Simulation summary

[r²SCAN ΔSCF on HSE06 geometries] (001) silicon with HfO2 over an interlayer of SiO2, added O atom (bonded to 2 Si at 1.62 Å with an angle of 162°; 3.5 Å into the Si from the Si/SiO2 interface at the channel's upper face) at interstitial O (charge 0; 3.5 Å into the Si from the Si/SiO2 interface at the channel's upper face) in a stack (remark: atoms' shifts narrowly missed their lab check; one small model of the interface; includes this model's interface dipole): EB(O 1s) − mean EB(O 1s, interior of defect-free a-SiO2 on the upper channel face) = -1.46 eV
[LAK ΔSCF on r²SCAN geometries] amorphous In-Ga-Zn oxide (In:Ga:Zn = 10:1:1), O atom (neighbours Ga at 1.84 Å (which has 4 O), Zn at 1.87 Å (4 O), In at 2.12 Å (5 O); 3.0 Å from the defect) at interstitial H (charge -1; as H on metal; nearest metals In at 1.8 Å, In at 2.8 Å, Zn at 2.9 Å, Ga at 3.2 Å and In at 3.2 Å) (remark: not checked against measurements; a learned potential made the glass; usually not the lowest form at this charge; includes a lasting rearrangement of the glass; without the cell's charged background, about 0.2 eV higher per unit of positive charge): O 1s binding energy relative to the average for oxygen in the defect-free film = -0.01 eV
[r²SCAN ΔSCF] amorphous Ga-Zn oxide (Ga:Zn = 1:1), O atom (of a hydroxyl; neighbours Ga at 1.89 Å (which has 4 O), Zn at 2.01 Å (4 O), Zn at 2.25 Å (4 O); H at 1.011 Å; 1.01 Å from the defect) at interstitial H (charge +1; as a hydroxyl; nearest metals Ga at 2.3 Å, Zn at 2.4 Å, Zn at 2.5 Å, Ga at 2.7 Å and Ga at 2.8 Å) (remark: a learned potential made the glass; without the cell's charged background, about 0.2 eV higher per unit of positive charge): O 1s binding energy relative to the average for oxygen in the defect-free film = 1.50 eV
[HSE06 ΔSCF] SiO2 on Si(001) under 1.5% biaxial compression, O atom (bonded to 2 Si at 1.55 to 1.70 Å with an angle of 173°; 3.2 Å from the defect's centre; 5.7 Å into the amorphous SiO2 from the interface) at interstitial H (charge -1; 5.1 Å into the amorphous SiO2 from the interface) in a stack (remark: atoms' shifts narrowly missed their lab check; one small model of the interface): O 1s chemical shift from the average binding energy in the bulk-like region of the amorphous SiO2 in the absence of the defect = -2.47 eV
[CCSD(T) with a fixed core hole on r²SCAN+rVV10 geometries] gaseous tert-butanol (tBuOH), O atom (bonded to H and C), isolated molecule: ΔBE(O 1s) vs. gas-phase H2O (reference O bonded to 2 H) = -1.46 eV
[LAK ΔSCF on r²SCAN geometries] a-GaZnO (Ga:Zn = 5:1), O atom (neighbours Ga at 1.83 Å (which has 5 O), Ga at 1.86 Å (4 O), Ga at 1.92 Å (4 O); 2.37 Å from the defect) at an O vacancy holding one H (charge -1; as H on metal; the missing O was bonded to 2 Ga and 1 Zn; nearest metals Ga at 1.4 Å, Ga at 1.8 Å, Zn at 2.8 Å, Ga at 3.2 Å and Ga at 3.3 Å) (remark: not checked against measurements; a learned potential made the glass; metals trap two of the electrons; without the cell's charged background, about 0.2 eV higher per unit of positive charge): O 1s binding energy relative to the average for oxygen in the defect-free film = -0.24 eV
[LAK ΔSCF on r²SCAN geometries] a-InGaZnO (In:Ga:Zn = 5:1:6), O atom (neighbours Zn at 2.01 Å (which has 4 O), Zn at 2.03 Å (4 O), In at 2.04 Å (5 O), In at 2.18 Å (6 O)), defect-free, melt-quenched sample 7 (remark: not checked against measurements; a learned potential made the glass): O 1s binding energy relative to the average for oxygen in the defect-free film = 0.12 eV
[r²SCAN ΔSCF on HSE06 geometries] nitrogen-containing SiO2 on the ±(0001) surfaces of 4H-SiC, O atom (bonded to 2 Si at 1.58 to 1.69 Å with an angle of 145°; 2.3 Å from the defect's centre; 0.9 Å into the amorphous SiO2 from the interface at the C face (000-1) of 4H-SiC) at interstitial H (charge -1; 0.2 Å into the amorphous SiO2 from the interface at the C face (000-1) of 4H-SiC) in a stack (remark: atoms' shifts narrowly missed their lab check; one small model of the interface; atoms move off their sites): O 1s chemical shift relative to the same atom in the absence of the defect = -1.51 eV
[HSE06 ΔSCF on r²SCAN+rVV10 geometries] hydroxylated monoclinic HfO2(-111), with 2.3 terminal OH, 2.3 bridging OH and 2.3 H2O per nm², O atom (in C9H21O3Ti; bonded to C and Ti; one of 2 alike) of the adsorbed product of the step O-H* + Ti(OiPr)4 → O-Ti(OiPr)3* + iPrOH, coverage 0.76 per nm² (remark: not checked against measurements; the product may have lower forms): O 1s XPS chemical shift vs. O bonded to C and Ti in gaseous Ti(O-i-Pr)4 = -0.58 eV
[HSE06 ΔSCF on r²SCAN+rVV10 geometries] bare In0.5Ga0.5As(110), O atom (bonded to Mo) of intact adsorbed MoO2Cl2, coverage 0.69 per nm² (remark: not checked against measurements; the alloy is an ordered stand-in; less sure, as electrons probably drifted into a level that the hole pulls down): EB(O 1s) − EB(O 1s, O bonded to Mo in MoO2Cl2 gas) = -2.67 eV
[HSE06 ΔSCF on r²SCAN geometries] beta-gallium oxide in C2/m, (V_{Ga}–In_{Ga}) defect complex, charge -3, on the Ga site with 4 O at 1.84 to 1.87 Å, the Ga site with 4 O at 1.84 to 1.87 Å, the Ga site with 4 O at 1.84 to 1.87 Å and the Ga site with 6 O at 1.94 to 2.08 Å, atom: O with 3 Ga at 1.98 to 2.02 Å and 1 In at 2.11 Å, 1.9 Å from the defect (remark: such values missed their lab check): oxygen 1s core-electron binding energy minus its value at the same site in the defect-free lattice = -1.51 eV, ΔEB(O 1s) relative to the perfect-crystal O site average = -1.41 eV
[PBEsol ΔSCF on r²SCAN geometries] rock-salt magnesium oxide, (V_{O}–Na_{Mg}) defect complex, charge +1, atom: O with 5 Mg at 2.01 to 2.09 Å and 1 Na at 2.17 Å, 2.2 Å from the defect (remark: such values missed their lab check): change in oxygen 1s binding energy from its perfect-crystal value = -0.13 eV
[r²SCAN ΔSCF] amorphous In-Zn oxide (In:Zn = 1:5), O atom (neighbours Zn at 1.99 Å (which has 5 O), Zn at 2.00 Å (4 O), Zn at 2.01 Å (4 O), Zn at 2.03 Å (4 O)), defect-free, quenched sample 3 (remark: not checked against measurements; a learned potential made the glass): O 1s binding energy relative to the average for oxygen in the defect-free film = 0.15 eV
[HSE06 ΔSCF on r²SCAN geometries] a-InZnO (In:Zn = 5:1), O atom (of a hydroxyl; neighbours In at 2.18 Å (which has 6 O), In at 2.19 Å (5 O), In at 2.32 Å (6 O); H at 0.983 Å; 0.98 Å from the defect) at interstitial H (charge +1; as a hydroxyl; nearest metals Zn at 2.3 Å, In at 2.4 Å, In at 2.4 Å, In at 2.6 Å and In at 3.7 Å) (remark: a learned potential made the glass; without the cell's charged background, about 0.2 eV higher per unit of positive charge): O 1s binding energy relative to the average for oxygen in the defect-free film = 1.63 eV
[r²SCAN ΔSCF] amorphous Ga-Zn oxide (Ga:Zn = 1:5), O atom (neighbours Zn at 1.92 Å (which has 4 O), Zn at 1.95 Å (4 O), Zn at 2.05 Å (3 O), Zn at 2.05 Å (4 O); 3.59 Å from the defect) at an O vacancy holding one H (charge -1; as H on metal; the missing O was bonded to 4 Zn; nearest metals Zn at 1.9 Å, Zn at 2.0 Å, Zn at 2.1 Å, Zn at 2.2 Å and Zn at 3.4 Å) (remark: not checked against measurements; a learned potential made the glass; it may ionize in a larger cell; metals trap two of the electrons, and in HSE06 such forms are almost never as stable as charge +1; without the cell's charged background, about 0.2 eV higher per unit of positive charge): O 1s binding energy relative to the average for oxygen in the defect-free film = -0.47 eV
[HSE06 ΔSCF on r²SCAN+rVV10 geometries] amorphous InGaZnO4 with 6.9 OH per nm², O atom (in C2H7OSn; bonded to H and Sn; accepting an H bond from O, donating an H bond to O) of the adsorbed product of the step O-SnMe3* + H2O → O-SnMe2(OH)* + CH4 (earlier: SnMe4 binds at O-H and loses Me as CH4), coverage 0.86 per nm² (remark: not checked against measurements; one small patch, and a learned potential made the glass; the surface is metastable, as it has a lower form; the product may have lower forms): ΔBE(O 1s) vs. gas-phase H2O (reference O bonded to 2 H) = -3.78 eV
[HSE06 ΔSCF on r²SCAN geometries] a-InGaZnO (In:Ga:Zn = 1:3:6), O atom (neighbours Ga at 1.82 Å (which has 4 O), Ga at 1.84 Å (4 O), Zn at 1.97 Å (4 O)), defect-free, melt-quenched sample 6 (remark: not checked against measurements; a learned potential made the glass): O 1s binding energy relative to the average for oxygen in the defect-free film = 0.72 eV
[r²SCAN ΔSCF] c-indium oxide, (W_{In}–C_{O}) defect complex, charge +3, on the In site with 6 O at 2.13 to 2.23 Å, atom: O with 1 C at 1.53 Å, 1 W at 2.01 Å and 1 In at 2.47 Å, 1.5 Å from the defect (remark: such values missed their lab check): change in oxygen 1s binding energy from its perfect-crystal value = 3.02 eV, initial-state term of ΔEB(O 1s) (defective minus perfect crystal) = 3.14 eV, final-state contribution to the O 1s core-level shift relative to the perfect crystal = -0.12 eV
[LAK ΔSCF on r²SCAN geometries] amorphous In-Ga-Zn oxide (In:Ga:Zn = 1:1:2), O atom (neighbours Ga at 1.88 Å (which has 5 O), In at 2.04 Å (5 O), In at 2.18 Å (4 O); 3.87 Å from the defect) at an O vacancy with one H 3.1 Å away (charge -1; as H on metal; the missing O was bonded to 1 In, 1 Ga and 2 Zn; the metals nearest to the vacant site are In at 1.7 Å, In at 2.1 Å, Zn at 2.2 Å, Ga at 2.7 Å and Zn at 3.2 Å) (remark: not checked against measurements; a learned potential made the glass; metals trap two of the electrons, and in HSE06 such forms are almost never as stable as charge +1; includes a lasting rearrangement of the glass; without the cell's charged background, about 0.2 eV higher per unit of positive charge): O 1s binding energy relative to the average for oxygen in the defect-free film = -0.45 eV
[PBEsol ΔSCF on HSE06 geometries] a-Hf0.5Zr0.5O2/a-SiO2 stack, O atom (bonded to 2 Si at 1.71 to 1.76 Å and 1 Zr at 2.16 Å; 1.5 Å from the defect's centre; 0.7 Å into the amorphous SiO2 from the interface) at an O vacancy (charge +2; 0.3 Å into the amorphous Hf0.5Zr0.5O2 from the interface) in a stack (remark: atoms' shifts narrowly missed their lab check; one small model of the interface; includes a wider rearrangement of the stack; atoms move off their sites): O 1s chemical shift relative to the same atom in the absence of the defect = 3.19 eV, initial-state term of ΔEB(O 1s) relative to the same atom in the defect-free model = 2.88 eV, final-state contribution to the O 1s core-level shift relative to the same atom without the defect = 0.31 eV
[HSE06 ΔSCF on r²SCAN geometries] a-InGaZnO (In:Ga:Zn = 1:4:1), O atom (neighbours Ga at 1.91 Å (which has 6 O), Zn at 1.99 Å (5 O), In at 2.10 Å (6 O)), defect-free, melt-quenched sample 4 (remark: not checked against measurements; a learned potential made the glass): O 1s binding energy relative to the average for oxygen in the defect-free film = -1.01 eV
[r²SCAN ΔSCF on HSE06 geometries] a-Al2O3/a-SiO2 stack, O atom (bonded to 2 Si at 1.60 to 1.62 Å with an angle of 125°; 4.2 Å from the defect's centre; 2.8 Å into the amorphous SiO2 from the interface) at an O vacancy (charge 0; 2.9 Å into the amorphous SiO2 from the interface) in a stack (remark: atoms' shifts narrowly missed their lab check; one small model of the interface; includes this model's interface dipole): O 1s chemical shift from the average binding energy in the bulk-like region of the amorphous Al2O3 in the absence of the defect = 0.58 eV
[HSE06 ΔSCF on r²SCAN geometries] a-InGaO (In:Ga = 2:1), O atom (neighbours Ga at 1.88 Å (which has 4 O), In at 2.18 Å (5 O), In at 2.19 Å (6 O), In at 2.22 Å (5 O); 3.11 Å from the defect) at interstitial H (charge -1; as H on metal; nearest metals In at 1.9 Å, In at 2.3 Å, Ga at 3.0 Å, Ga at 3.1 Å and In at 3.2 Å) (remark: not checked against measurements; a learned potential made the glass; usually not the lowest form at this charge; without the cell's charged background, about 0.2 eV higher per unit of positive charge): O 1s binding energy relative to the average for oxygen in the defect-free film = 0.51 eV
[LAK ΔSCF on r²SCAN geometries] a-InGaZnO (In:Ga:Zn = 3:1:1), O atom (neighbours Zn at 1.94 Å (which has 4 O), Zn at 1.95 Å (5 O), In at 2.08 Å (6 O), In at 2.45 Å (6 O)), defect-free, melt-quenched sample 6 (remark: not checked against measurements; a learned potential made the glass): O 1s binding energy relative to the average for oxygen in the defect-free film = -0.39 eV